Calculated properties

DFT-r2SCAN run on scandium aluminum selenide Sc3Al4Se (space group P4/mmm, tetragonal), spin-orbit: if heavy finished: line resistivity at 8 nm linewidth and 300 K (square cross-section, r2SCAN with any spin-orbit coupling correction) = 40.3 μΩ-cm
DFT-r2SCAN run on lithium ruthenium nitride LiRu7N (space group Cmc21, orthorhombic) finished: theoretical density = 10.71 g/cm3, decomposition energy ΔE_d (compound minus competing phases) = 42 meV per atom, E_coh = 5.67 eV atom⁻¹, electronic DOS g(E_F) = 0.62 per eV per atom
HSE06+D3 run on h-gallium telluride finished: enthalpy of formation = -0.4 eV atom⁻¹ [experimental value: GaTe (C2/m): formation enthalpy = -0.40835 eV/atom (298 K, calorimetry)]
r2SCAN+rVV10 run on TlPF6 (space group R-3) finished: net magnetic moment μ = 0.0 μ_B/atom
DFT-r2SCAN run on NaC6 (space group R3m), (0001) surface finished: surface energy γ = 0.1 J/m2
DFT-r2SCAN run on K2LaMoO5 (space group Pnma) finished: enthalpy of formation = -2.4 eV atom⁻¹
r2SCANh run on yttrium gold scandium sulfide YAu8Sc7S16 (space group Pm, monoclinic) (remark: without LO-TO splitting) finished: ω_max(Γ) = 403 cm^-1
r2SCAN+rVV10 run on ZnB2S4 (space group I-4, tetragonal) finished: interband spacing to the next-higher band at the electron band edge = 0.56 eV, closest approach in energy of the top valence band to the next lower band around the VBM = 0.03 eV, m_h* along the lightest direction = 1.01 m₀, largest principal effective mass of holes = 1.06 m₀, energy separation between the VBM and the opposite-spin valence band edge = 0.00 eV, splitting between the top two valence bands at the VBM = 0.07 eV
r2SCAN, an upper bound run on K2BiTi2NbO9 (space group Pmm2, orthorhombic) finished: energy gain from the polar distortion = 47.6 meV per atom, barrier height ΔE for switching the polarization from +P to −P = 47.6 meV per atom
DFT-r2SCAN run on TiGe2O6 (space group Pnnm) finished: volume per atom = 10 A^3/atom
DFT-r2SCAN run on Sr6YAl(BO3)6 (space group R-3) finished: lattice thermal conductivity κ_a at 300 K from r2SCAN BTE calculations = 2.30 W m-1 K-1, lattice contribution to the thermal conductivity along b at 300 K (Boltzmann transport, r2SCAN meta-GGA) = 2.30 W m-1 K-1, c-axis lattice thermal conductivity at 300 K from the Boltzmann transport equation with r2SCAN = 2.57 W m-1 K-1, mean free path above which phonons carry half of the heat at 300 K (Boltzmann transport, r²SCAN) = 24.4 nm, isotopically pure average lattice thermal conductivity at 300 K (r2SCAN, BTE) = 2.41 W m-1 K-1, r2SCAN BTE 4ph share of heat-carrying phonon scattering at T = 300 K = 8.8 %
DFT-r2SCAN run on hafnium aluminum boride Hf3AlB8 (space group P6/mmm, hexagonal) finished: net magnetic moment μ = 0.0 μ_B/atom
DFT-r2SCAN run on copper iron aluminum sulfide CuFe4AlS8 (space group F-43m, cubic) finished: enthalpy of formation = -0.6 eV atom⁻¹
DFT-HSE06 run on samarium mercury tungsten oxide SmHgW2O8 (space group P-1, triclinic) (remark: 4f levels left out) finished: theoretical bandgap = 4.1 eV
r2SCAN+U run on Cu4NiRh2SnO8 (space group P2/m, monoclinic) finished: G-modulus = 49 GPa, elastic modulus (E) = 135 GPa
DFT-r2SCAN run on intermetallic MnPd3 (space group I4/mmm, tetragonal) finished: volume per atom = 15 A^3/atom